{"formula": "Hf2CuRh", "sg": "No. 123", "xc": "MGGAC", "DOS within ~0.2 eV of EF [states/eV per atom]": 0.922, "Fermi-surface average of vF [10⁵ m/s]": 3.653}